DFT (r2SCAN) predicts that Zr at the Σ7 (21-30)[0001] symmetric tilt grain boundary in hcp Ru (substituting for Ru 2.7 Å from the boundary plane, one solute atom per 0.61 nm²) (remark: this method missed its lab check) has an energy change on moving the solute from a substitutional site in bulk Ru to the segregation site of -1.29 eV.
DFT (r2SCAN) predicts that Si at the coincidence interface of Ru(0001) with N-terminated TiN(111) (substituting for Ru 3.0 Å from the interface plane, one solute atom per 1.01 nm², matched at 16:13 surface cells, rotated by 13.9°, TiN strained by 0.3% and 0.3%) (remark: not checked against measurements; an idealized interface, with no sites tried inside the TiN) has an energy change on moving the solute from a substitutional site in bulk Ru to the segregation site of -0.08 eV.